DFT results

Within DFT-r2SCAN, a Zn atom (bonded to 4 O; 3.04 Å from the defect) at interstitial H (charge -1; as a hydroxyl; nearest metals Zn at 2.5 Å, In at 2.7 Å, In at 2.9 Å, Zn at 3.0 Å and In at 3.4 Å) in amorphous InGaZnO4 of low density (5.24 g/cm³) (remark: such values missed their lab check; a learned potential made the glass; the structure isn't a minimum in HSE06; it may ionize in a larger cell; metals trap two of the electrons, and in HSE06 such forms are almost never as stable as charge +1) is found to have a ⁶⁷Zn quadrupolar coupling constant C_Q of 32.5 MHz and an asymmetry parameter of the nuclear quadrupole interaction of 0.79.